Simulation summary

When TaVNbWO8 (Imm2) is calculated with PET-OMat-S (machine-learned potential) (remark: doubtful: the cell and its end members may not have kept one structure), the energy relative to the composition-weighted average of Ta2NbWO8 and V2NbWO8 in their Imm2 forms is -47.25 meV atom⁻¹.